Calculated properties

methylated amorphous SiO₂ with 2.8 Si-CH₃/nm² and 1.4 OH/nm² (model of SiOCH), reaction O-H* + Ru(C6H6)(chd) → O-Ru(C6H6)(chd·H)* (Ru(C6H6)(chd) = (benzene)(1,3-cyclohexadiene)ruthenium) at a full inhibitor layer of bis(dimethylamino)dimethylsilane (bound by SiMe2(NMe2)2 + H* → SiC4H12N* + C2H7N; 0.7 per nm²), 1.45 nm² periodic slab model | ωB97M-V//r²SCAN+rVV10 (remark: not checked against measurements; a spectator ligand has slipped on or left its metal; one patch of a glass that a learned potential made; the slab may have a lower form) | ETS − E(separated reactants) 1.63 eV | transition-state energy relative to the adsorbed state 2.40 eV | change in transition-state energy on inhibition, inhibited minus uninhibited, most favourable site on each surface 1.51 eV
rhombohedral BaTiO₃, Cr at the Ba position | r²SCAN with HSE06 band edges (remark: a further charge may be stable; this method missed its lab check) | maximum stable charge state, q_max 4 e | lowest thermodynamically stable charge state 0.00 e
reaction RuO₂H₂(g) + e⁻ → Ru(O)H₂⁺(g, rearranged) + O⁻(g) + e⁻ | r²SCAN-D4//ωB97X-D3(BJ) (remark: not checked against measurements) | thermodynamic threshold (T = 0 K) 12.43 eV
gas-phase reaction Se(OiPr)2 → SeH(OiPr) + Me2CO | transition-state theory on CCSD(T)//PBE0-D3(BJ) (remark: not checked against measurements) | log10 of the high-pressure-limit rate constant in s⁻¹ at 200 °C -12.1 | log10 of the high-pressure-limit rate constant in s⁻¹ at 300 °C -7.6 | log10 of the high-pressure-limit rate constant in s⁻¹ at 400 °C -4.5
amorphous In-Ga oxide (In:Ga = 1:1), O atom (bonded to 1 In and 2 Ga; 3.03 Å from the defect) at an O vacancy holding one H (charge +1; as H on metal; the missing O was bonded to 3 In and 1 Ga; nearest metals Ga at 1.8 Å, In at 2.3 Å, In at 2.4 Å, Ga at 3.2 Å and In at 3.3 Å) | r2SCAN (remark: not checked against measurements; a learned potential made the glass; without the cell's charged background, about 0.2 eV higher per unit of positive charge; with the core hole its sign may differ) | O 1s binding energy shift in the initial-state approximation, relative to the O mean in the pristine film 0.05 eV | change in the atom's initial-state O 1s binding energy on introducing the defect -0.20 eV
the gas-phase dissociative ionization e⁻ + C2H3Cl → CHClCH⁺ (rearranged) + H + 2 e⁻, parent molecule: chloroethylene | CCSD(T)//ωB97X-D3(BJ) | thermodynamic threshold (T = 0 K) 12.80 eV
rock-salt GaN co-doped with 8.33 at.% Zn and 8.33 at.% Hf (cation basis), zero pressure, one Ga₄₀Zn₄Hf₄N₄₈ SQS | r²SCAN+rVV10 | volume per cation site 19.30 Å³
bare Ru(0001), surface Ru atom (bonded to 9 Ru, and to Cl and Mo of the adsorbate; level with the adsorbate-free surface's top heavy atom; one of 2 alike) beside the adsorbed product of the step MoCl4* → MoCl3* + Cl* (earlier: MoCl5 dissociates at its bond to Cl), coverage 0.99 per nm² | RPBE ΔSCF on r²SCAN+rVV10 geometries (remark: its lab check passed, but had no case like this; the product may have lower forms) | BE(Ru 3d5/2) relative to the Fermi edge with single-line experimental calibration 279.62 eV | Ru 3d5/2 CLS relative to the substrate component -0.38 eV
amorphous MoO3 with 4.1 OH per nm² (a model of molybdenum's native oxide), reaction O-[C3H9Si]* + HfCl4 → O-HfCl3* + [C3H9Si]Cl at a full inhibitor layer of (dimethylamino)trimethylsilane (bound by SiMe3(NMe2) + H* → SiC3H9* + C2H7N; 2.7 per nm²), 1.46 nm² cell | HSE06-D3(BJ)//r²SCAN+rVV10 (remark: not checked against measurements; one patch of a glass that a learned potential made) | energy change of reaction from isolated reactants to adsorbed products 0.61 eV | E(separated products) − E(separated reactants) 0.26 eV
clean TiN(100), reaction [C8H10N]* + Ru(EtCp)2 → EtCp* + [C8H10N]Ru(EtCp)* (Ru(EtCp)2 = bis(ethylcyclopentadienyl)ruthenium) at a full inhibitor layer of N,N-dimethylaniline (bound by PhNMe2 → C8H10N* + ½ H2; 2.2 per nm²), 1.78 nm² periodic slab model | r²SCAN+rVV10 (remark: not checked against measurements; from a constrained structure, not a true saddle) | ETS − E(separated reactants) 6.31 eV
gas-phase dissociative electron attachment e⁻ + SnF4(PMe3) → SnF3(PMe3) + F⁻ | r²SCAN-D4//ωB97X-D3(BJ) (remark: not checked against measurements) | thermodynamic threshold (T = 0 K) 1.58 eV
solid C4H11ClSi (SMILES C[Si](C)(C)CCl), molecular crystal, space group Pna21, 4 formula units per primitive cell | r²SCAN+rVV10//rev-vdW-DF2 (remark: the same calculation in rev-vdW-DF2 missed its lab check on differences between like compounds) | static-lattice sublimation energy 59.0 kJ/mol | enthalpy change on sublimation at 298 K 54.1 kJ/mol
RuSi in Pm3̄m, off-center substitutional C at the Si site | RPBE + defect scattering theory (remark: not checked against measurements) | Δρ0/c in the dilute limit 8.79 μΩ cm per at.%
amorphous Si₃N₄, surface groups: 4.3 NH₂/nm² + 4.3 NH/nm², reaction N-H* + MoO2Cl2 → N-MoO2Cl* + HCl at a full inhibitor layer of 2,2,6,6-tetramethyl-3,5-heptanedione (enol) (bound by Hthd + NH2* → C11H19O2* + NH3; 1.7 per nm²), less one molecule per cell,, in-plane cell area 1.16 nm², pressure of the gas 10 Pa | transition-state theory on r²SCAN+rVV10 (remark: not checked against measurements; its edge-sharing tetrahedra may be unusually reactive; one patch of a glass that a learned potential made; the reference layer relaxed to a lower form; the slab has a lower form; with estimated vibrations) | log10 of the net turnover frequency in s⁻¹ at 250 °C, neglecting competing reactions 0.2 | log10 of the net turnover frequency in s⁻¹ at 400 °C, neglecting competing reactions 0.1 | log10 of the net turnover frequency in s⁻¹ at 550 °C, neglecting competing reactions 0.1
monoclinic ZrO2 in P21/c, Re on Zr's site, net spin 0 μB at charge +3 and 1 μB at charge +2 | HISS (remark: the host also self-traps holes; such barriers missed their lab check, and real ones can be far lower) | classical h⁺ capture barrier (CCD curve crossing, q_initial = +2) 0.15 eV | Marcus barrier height for hole trapping at the defect with charge +2 0.11 eV
Si, Zr in an interstitial position, charge +2, spin 1, about C3v symmetry, nucleus: Si with 4 Si at 2.35 Å, 6.12 Å from the atom with the most spin, mean of 6 alike | HSE06 (remark: the isotropic part lacks core polarization) | smallest-magnitude principal value of the ²⁹Si hyperfine tensor -3.37 MHz | ²⁹Si A-tensor principal component of second-largest magnitude -3.51 MHz | silicon-29 hyperfine interaction along the principal axis of strongest coupling -4.57 MHz
wurtzite Al0.83Sc0.17N with In on 16.7% of the cation sites, stress-free, one quasi-random Al32Sc8In8N48 cell | r²SCAN+rVV10 | mean Bader charge on Al atoms 2.49 e | mean Bader charge on In atoms 1.53 e | mean Bader charge on Sc atoms 1.90 e | mean Bader charge on N atoms -2.23 e
SiH2(NHtBu)2 adsorbed on bare anatase TiO2(101), coverage 0.52 per nm², reacted: its Si on 1 O, rearranged, and in the adsorbate 1 Si-H bond opened and 1 N-H bond formed | RPBE-D3//r²SCAN+rVV10 (remark: not checked against measurements; electrons probably enter the slab's conduction band, so it's sensitive to the cell and method; other products may be lower) | E_ads for reactive adsorption from the gas phase (negative if exothermic) -1.94 eV
bare TiC(100), etch step Cl2(g) → 2 Cl (each on 1 Ti) (Cl2 breaking its Cl-Cl bond), 1.21 nm² cell | r²SCAN+rVV10 (remark: not checked against measurements) | reaction energy relative to the separated reactants -2.67 eV
amorphous In-Zn-O with In:Zn = 1:5, Zn atom (bonded to 4 O; 2.39 Å from the defect) at interstitial H (charge -1; as a hydroxyl; nearest metals Zn at 2.3 Å, Zn at 2.4 Å, Zn at 2.4 Å, Zn at 2.5 Å and In at 2.8 Å) | r2SCAN (remark: such values missed their lab check; a learned potential made the glass; it may ionize in a larger cell; metals trap two of the electrons, and in HSE06 such forms are almost never as stable as charge +1) | nuclear quadrupole coupling constant C_Q of ⁶⁷Zn 22.1 MHz | quadrupolar asymmetry 0.50
two-Si-backed N dangling-bond trap near the Si₃N₄-on-Si(001) interface, 4.4 Å into the a-Si₃N₄ from interface 1 | HSE06 (remark: one site in one model; shallow levels aren't counted) | equilibrium charge state for any Fermi level position in the Si gap -1 e
amorphous InGaZnO4 of low density (5.24 g/cm³), Zn atom (bonded to 4 O; 3.01 Å from the defect) at interstitial H (charge -1; as H on metal; nearest metals In at 1.7 Å, Ga at 2.7 Å, Zn at 3.0 Å, Zn at 3.3 Å and Ga at 3.5 Å) | LAK on r²SCAN geometries (remark: such values missed their lab check; a learned potential made the glass; usually not the lowest form at this charge) | nuclear quadrupole coupling constant C_Q of ⁶⁷Zn -22.7 MHz
added Cu atom in a-TiSi, relaxed from the largest voids, site-averaged | r2SCAN (remark: a learned potential made the glass) | Bader charge of Cu at the saddle point of the lowest-barrier hop -0.74 e | V_Bader(Cu) at the lowest-barrier saddle point 15.0 Å³ | μ(Cu) at the saddle point, lowest-barrier hop 0.0 Bohr magnetons | distance from Cu to its nearest atom at the easiest hop's saddle 2.23 Å
S substituting for Ru at the metastable form of the coincidence interface of RuAl(110) with O-terminated α-quartz SiO2(0001), solute at its lowest-energy site, one per 1.26 nm², with SiO₂ strained 1.1% and -1% to fit a 10:6 surface-cell match at 0° rotation | r2SCAN (remark: an idealized interface, with no sites tried inside the SiO2; the partner has distorted; the clean interface may be only metastable; a lower, rearranged form isn't counted; the host has moments that may be an artifact; the interface was relaxed in a higher electronic state) | shortest S-Ru distance from the solute 2.29 Å | shortest S-Al distance from the solute 2.72 Å | shortest S-O distance from the solute 2.92 Å | net atomic charge of the S solute (Bader) -0.64 e | V_Voronoi of the S solute 17.1 Å³